## ordered CdS0.5Se0.5 [#156]
Stillinger-Weber (force field) results
remark: without LO-TO splitting
highest optical phonon frequency at Γ: 363 cm-1

## AgSbSeTe [#156], +2% (0001) biaxial strain
MACE-MPA-0 (machine-learned potential) results
remark: without LO-TO splitting
highest optical phonon frequency at Γ: 134 cm-1

## In2AuGaP4 [#25]
PET-MAD-S 1.6 (machine-learned potential) results
remark: without LO-TO splitting
highest optical phonon frequency at Γ: 339 cm-1

## Pb3Si5 [#8]
PET-MAD-S 1.6 (machine-learned potential) results
remark: without LO-TO splitting
highest optical phonon frequency at Γ: 489 cm-1

## sodium nitrite [#44], uniaxially strained by +2% along [010], zero transverse strain
PBE results
remark: without LO-TO splitting
highest optical phonon frequency at Γ: 1313 cm-1
experimental value: unstrained NaNO2 (ferroelectric, Imm2): highest zone-centre phonon = 1320 cm⁻¹ (298 K, A1 internal mode nu1, only TO modes listed)

## Al6PAs2Sb3 [#156]
PET-OMat-S (machine-learned potential) results
remark: without LO-TO splitting
highest optical phonon frequency at Γ: 418 cm-1

## H4CaMgO4 [#12]
PBE+D3(BJ) results
remark: without LO-TO splitting
highest optical phonon frequency at Γ: 3738 cm-1

## SrCd3F8 [#221], pressure: 6 GPa
PBEsol results
remark: without LO-TO splitting
highest optical phonon frequency at Γ: 416 cm-1

## Na2NiO2 [#139]
AM05 results
remark: without LO-TO splitting
highest optical phonon frequency at Γ: 833 cm-1

## MgCuO2 [#187]
MACE-MPA-0 (machine-learned potential) results
remark: without LO-TO splitting
highest optical phonon frequency at Γ: 496 cm-1

## PtSSe, sheet, +1.6% biaxial strain in its plane
PBEsol results
remark: without LO-TO splitting
highest optical phonon frequency at Γ: 314 cm-1

## Fe3Co3Ga2 [R-3m]
SevenNet-l3i5 (machine-learned potential) results
remark: not the ground state; without LO-TO splitting
highest optical phonon frequency at Γ: 262 cm-1